First-principles data

Compound, Space group, Case, Method, Remark, Formation enthalpy [eV]
layered antiperovskite Li₇O₂Br₃, -, "neutral Br monovacancy (12-fold site), 24-atom simulation cell, with respect to the elemental phases", r2SCAN, -, 4.32
MnPt7, I4/mmm, "neutral Pt vacancy (site 1 of 3), 32-atom cell, Mn-rich", r2SCAN, doubtful, 0.97
Sr₈AsP₅, #82, "neutral P monovacancy (site 2 of 2), 28-atom simulation cell, with respect to the elemental phases", PBEsol, -, 0.19
MgZnSe₂, #8, "neutral Mg monovacancy (site 2 of 2), +0.8% biaxial strain in the (10-10) plane (cubic {211}), 32-atom supercell, referenced to the pure elements", PBEsol, -, 4.81
CdHgZnSe₃, #1, "neutral Zn monovacancy (site 1 of 2), 24-atom simulation cell, with respect to the elemental phases", HSE06, doubtful: it includes the strain energy of another functional's geometry, 4.03
MoNi₃, #223, "neutral Mo antisite on the Ni site, nickel-rich, 32 atoms/cell", r2SCAN, doubtful, 1.50
Ca₃Au₄Zn₇, #2, "neutral Au monovacancy (5-fold site), 28-atom simulation cell, with respect to the elemental phases", PBEsol, -, 1.88
YIrZn, #157, "neutral Y antisite on the Ir site (next to 3 Y and 6 Zn), 27-atom simulation cell, with respect to the elemental phases", PBEsol, -, 2.89